First-principles data

Task: estimate the r2SCAN meta-GGA result for off-center N on Ru's site in Ru (P63/mmc) (remark: not checked against measurements).
Answer: site energy of N relative to its most favourable site, E_f − E_f,min 1.81 eV

Q: What does HSE06 hybrid DFT give for the nitrogen–vacancy complex (N_O–v_O) in monoclinic HfZrO4 (HZO) (Pc) (polar orthorhombic phase, Hf and Zr in alternate (001) planes, charge 0, spin 1/2, on the O site with 1 Hf and 2 Zr at a mean 2.11 Å and the O site with 2 Hf and 2 Zr at a mean 2.19 Å, about C1 symmetry, nucleus: Zr with 5 O at 2.04 to 2.26 Å and 1 N at 2.07 Å, 3.93 Å from the atom with the most spin) (remark: the isotropic part is numerically unsure by about 3 MHz; the isotropic part lacks core polarization)?
A: The smallest-magnitude principal value of the ⁹¹Zr hyperfine tensor is -7.23 MHz, the intermediate-magnitude principal value of the ⁹¹Zr hyperfine tensor is -10.3 MHz and the largest-magnitude principal value of the ⁹¹Zr hyperfine tensor is -28.3 MHz.

Q: What does r²SCAN+rVV10 give for α-PbO2-type TiO2 with 1 Al for Ti and 1 Cl for O in 8 formula units (lowest arrangement found, stress-free) (remark: this method missed its lab check; these methods wrongly put other TiO2 phases below rutile; the α-PbO2-type cell's phonons weren't tested)?
A: The total energy with respect to the rutile phase is -7.5 meV per formula unit.

Q: What does CCSD(T)//PBE0-D3(BJ) give for the gas-phase reaction Zr(CH2SiMe3)Cl3 → ZrCl3 + CH2SiMe3 (remark: not checked against measurements)?
A: The bond-breaking enthalpy at 298 K is 309.9 kJ/mol.

Task: estimate the scalar-relativistic r²SCAN result for a neutral Sn atom interacting with a neutral Lu atom in vacuum (lowest state found, referenced to the free atoms) (remark: not checked against measurements).
Answer: interaction potential at an internuclear distance of 2.6 Å -1.965 eV

Q: What does RPBE//rev-vdW-DF2 give for the bond-breaking step that turns adsorbed CH3NH into adsorbed CH3N plus hydrogen adatom on Ni/Si-terminated NiSi(111) (remark: not checked against measurements)?
A: The ΔE_r (each adsorbed species calculated separately) is -0.09 eV.

Task: estimate the transition-state theory on optB88-vdW//r²SCAN+rVV10 result for the reaction HfCp(NMe2)3 → C11H22HfN3* + H* (by C-H scission; HfCp(NMe2)3 = (cyclopentadienyl)tris(dimethylamido)hafnium) at a full inhibitor layer of ethanol (bound by EtOH → C2H5O* + ½ H2; 6.7 per nm²), less one molecule per cell, on clean (110) surface of tungsten (10 Pa gas pressure, 1.48 nm² cell) (remark: not checked against measurements; a product has no bond to the surface, and might desorb; assumes that the H is carried off; its electronic state is in doubt; the inhibitors move aside, over an unknown barrier; the reference layer relaxed to a lower form; with estimated vibrations).
Answer: lg(r_net / s⁻¹) per site, competing pathways excluded, T = 150 °C -23.8, lg(r_net / s⁻¹) per site, competing pathways excluded, T = 250 °C -20.6 and lg(r_net / s⁻¹) per site, competing pathways excluded, T = 350 °C -18.4

Q: What does DD-PBE0 give for interstitial H in amorphous In-Zn oxide (In:Zn = 1:5) (mean over sites) (remark: a learned potential made the glass; not checked against measurements; some of its traps are shallow in r2SCAN, and may ionise in a larger cell)?
A: The energy of a hydroxyl with two nearby trapped electrons relative to the hydride in charge state -1 is -0.18 eV.

Q: What does r²SCAN+rVV10 give for SiH3(NiPr2) on F-terminated monoclinic HfO2(-111), 18.3 F per nm² (undissociated, 0.76 molecules/nm²) (remark: not checked against measurements; the surface is metastable, as it has a lower form; a bond of the surface opens)?
A: The adsorption energy (negative if bound) is -0.91 eV.

Task: estimate the LAK + Landauer transport result for the bcc Mo(110) / MnP-type PtSi(010) junction (bottom-up sequence, lattice matching 14:3 (surface cells), largest strain 2.1%, in-plane rotation of close-packed rows 6° per successive crystal) (remark: the same calculation in r2SCAN missed its lab check on sharp joins of pure metals; an idealized interface).
Answer: specific resistance 2.52 fΩ m², average reflection probability R for electrons incident from the lower Mo side 78.1 %, R̄ for electrons incident from the upper PtSi 42.7 % and Landauer conductance per unit area 0.2402 ×10¹⁵ S/m²

Q: What does r²SCAN+rVV10 give for the reaction O(surface) + 2 HCl(g) → 2 Cl(surface) + H2O(g) on initially clean monoclinic ZrO2(-111) with 1.5 × 10¹⁴ O atoms per cm² replaced, each by 2 Cl atoms (1.33 nm² slab cell) (remark: not checked against measurements)?
A: The mean ΔE_rxn from zero up to this coverage is -2.34 eV and the mean reaction energy between 0.8 nm⁻² and this coverage is -2.24 eV.

Task: estimate the HISS result for the phosphorus–vacancy complex (P_C–v_Si) in 4H-silicon carbide (Si on h and C on k, m = 0 μB at charge -1, m = 1 μB at charge -2, q = -2 in a metastable configuration) (remark: the same atoms are lower as another defect; a lower electronic state was found; such barriers missed their lab check, and real ones can be far lower).
Answer: classical electron capture barrier at charge -1 from the configuration coordinate diagram 0.01 eV and Marcus barrier for conduction-band electron capture by the -1 charge state 0.00 eV

Task: estimate the HSE06-D3(BJ)//r²SCAN+rVV10 result for the reaction PH3(g) → PH2* + H* (dissociative adsorption) at the two atoms of one dimer (bare Si and bare Si) on clean Si(001)-2×1 with a single Sb atom at the nearest non-bonded equivalent surface site (in-plane supercell area 2.36 nm²) (remark: r2SCAN+rVV10 missed its lab check on barriers).
Answer: TS energy vs. separated reactants -0.64 eV and ΔE‡_rev 1.86 eV

Q: What does r²SCAN on r²SCAN+rVV10 geometries give for intact adsorbed MeOH on pristine tantalum (110) substrate (adsorbate coverage of 0.81 per nm²) (remark: at best metastable, as a reacted form is lower)?
A: The work function after adsorption is 4.13 eV.

Task: estimate the a mean-field microkinetic model on r²SCAN+rVV10//rev-vdW-DF2 (worse than guessing on published processes) result for thermal ALD of Ni2Si on Ni-terminated δ-Ni2Si(100) (axes b < a < c) from Ni(PF3)4, then SiH3CH3 (doses: 10 Pa for 2 s then 100 Pa for 10 s, with 5 s purges) (remark: this model missed its lab check; growth from the precursor alone may be false; saturation is unsure, as dense layers rebuild the surface; unlimited, CVD-like growth from an endless supply of gas, off the film's composition, with solid C favoured).
Answer: net GPC (Ni, 400 °C) 0.17 atoms/nm² and net GPC (Si, 400 °C) 0.34 atoms/nm²

Task: estimate the B2GP-PLYP-D3(BJ)//ωB97X-D3(BJ) result for electron-impact cracking of CH3CHF gas to C2H3F⁺ + H + 2e⁻ (parent molecule: 1-fluoroethyl radical) (remark: not checked against measurements).
Answer: thermodynamic energy threshold E_thr at 0 K 11.67 eV